Simulation summary

We ran r2SCAN with semicore states on an O atom (bonded to 3 In at 2.03 to 2.11 Å) in In-Ga-O in the amorphous phase (In:Ga at. ratio 1:1) (quenched, defect-free, sample ID 4) (remark: such values missed their lab check; a learned potential made the glass) and found that its ¹⁷O quadrupolar coupling constant C_Q is 5.52 MHz.
When monoclinic (P21/c) HfO2 with Tm on 12.5% of the cation sites and compensating vacancies on 3.12% of the O sites (stress-free, one quasi-random Hf28Tm4O62 cell) is calculated with r2SCAN+rVV10, the average QTAIM atomic charge of Tm is 2.21 e, the average QTAIM atomic charge of Hf is 2.71 e and the average QTAIM atomic charge of O is -1.37 e.